unsupported (111) nanosheet comprising 5 cationic layers of m-ZrO<sub>2</sub> (P21/c), with 2 × (O replaced by 2 F) on each face per 49 Å² cell by r²SCAN+rVV10 (remark: not checked against measurements) => surface stress f along the 7.33 Å cell axis (f > 0 for tension) 1.91 N/m, surface stress ⊥ 7.33 Å cell edge (+ tensile, − compressive) 1.36 N/m, absolute value of the shear surface stress τ<sub>xy</sub> with x parallel to the 7.33 Å lattice vector 0.03 N/m